Compound; Symmetry; Functional; Polar well depth [meV/atom]; Energy barrier for polarization reversal [meV/atom]
CsBiO2; C2/c; r²SCAN, an upper bound; 0.0; 0.0
PbBiO(AsO4); C2/m; r²SCAN, an upper bound; 0.0; 0.0